DFT results

* Zn3Mn3O8 in C2/m, (20-1) surface, ending in Zn over O, from the bulk band edges: r2SCAN ionization energy 5.26 eV
* KSrCoH6 in F-43m, H vacancy: HSE06 transition level above valence band (+1/0) 2.10 eV, transition level below conduction band (+1/0) 2.27 eV
* cubic dysprosium oxide in Ia-3, sodium atom occupying a dysprosium lattice site, site 8a at 0 0 0, in the growth that favours it most: r2SCAN with HSE06 band edges (remark: further charges may be stable) formation energy with Fermi level at valence band top (charge 0) 4.05 eV, formation energy with Fermi level at valence band top (charge -1) 4.39 eV, formation energy with Fermi level at valence band top (charge -2) 5.87 eV
* monoclinic ordered Ga0.75Al0.25N in Cm, silicon atom occupying an aluminum lattice site, in the growth that favours it most: r2SCAN with HSE06 band edges (remark: further charges may be stable) formation energy with Fermi level at valence band top (charge +1) -2.18 eV, formation energy with Fermi level at valence band top (charge 0) 1.51 eV